Calculated properties

1. Hf2TiGeC4 in P3m1: r2SCAN hole effective mass (harmonic mean over directions) 1.331 mₑ
2. LuZrTaO$_6$ in P4$_2$nm, No. 102: PBEsol hole effective mass (harmonic mean over directions) 2.746 mₑ, Voigt–Reuss–Hill shear modulus 90.84 GPa, Young's modulus (Voigt–Reuss–Hill average) 237.4 GPa, elastic modulus C$_{11}$ 254.5 GPa, elastic modulus C$_{12}$ 181.7 GPa
3. RbLiI2O6 in Pm: r2SCAN+rVV10 hole effective mass (harmonic mean over directions) 0.698 mₑ
4. Sr$_2$Sc$_3$InO$_8$ in Cm, No. 8: r2SCAN (remark: doubtful) hole effective mass (harmonic mean over directions) 1.493 mₑ
5. Ca2CdWO6 in R3: SCAN+rVV10 (remark: doubtful) hole effective mass (harmonic mean over directions) 1.950 mₑ
6. Mg$_3$HgSSe$_3$ in Amm2, No. 38: PBEsol hole effective mass (harmonic mean over directions) 0.375 mₑ, Voigt–Reuss–Hill shear modulus 15.21 GPa, Young's modulus (Voigt–Reuss–Hill average) 41.46 GPa, highest zone-center phonon frequency of the computed cell 325.6 cm-1, Poisson's ratio (Voigt–Reuss–Hill average) 0.363, aggregate compressional wave velocity V$_P$ 4.027 km/s
7. Tl$_3$NbO$_4$ in Imm2, No. 44: r2SCAN hole effective mass (harmonic mean over directions) 0.996 mₑ
8. Mo$_4$Sn$_3$PbO$_{16}$ in R3, No. 146: PBEsol hole effective mass (harmonic mean over directions) 2.668 mₑ, Voigt–Reuss–Hill shear modulus 14.79 GPa, Young's modulus (Voigt–Reuss–Hill average) 35.81 GPa, highest zone-center phonon frequency of the computed cell 917.9 cm-1, mixing enthalpy with respect to P213 MoSnO$_4$ and P213 MoPbO$_4$ -0.465 meV/atom, Poisson's ratio (Voigt–Reuss–Hill average) 0.210
9. AlVO$_4$ in Cmcm, No. 63: PBEsol+U hole effective mass (harmonic mean over directions) 1.843 mₑ
10. Au2SiTe3 in Cmc21: rVV10 hole effective mass (harmonic mean over directions) 0.752 mₑ, Voigt–Reuss–Hill shear modulus 9.05 GPa, Young's modulus (Voigt–Reuss–Hill average) 23.88 GPa, Poisson's ratio (Voigt–Reuss–Hill average) 0.319
11. LiNbIrGa in F-43m, No. 216: PBEsol hole effective mass (harmonic mean over directions) 0.241 mₑ, Voigt–Reuss–Hill shear modulus 88.56 GPa, Young's modulus (Voigt–Reuss–Hill average) 229.3 GPa, elastic modulus C$_{11}$ 251.4 GPa, elastic modulus C$_{12}$ 153.1 GPa
12. Sc$_4$InN$_5$ in I4/m, No. 87: PBEsol hole effective mass (harmonic mean over directions) 0.439 mₑ, Voigt–Reuss–Hill shear modulus 142.1 GPa, Young's modulus (Voigt–Reuss–Hill average) 346.3 GPa, elastic modulus C$_{11}$ 379.7 GPa, elastic modulus C$_{12}$ 112.9 GPa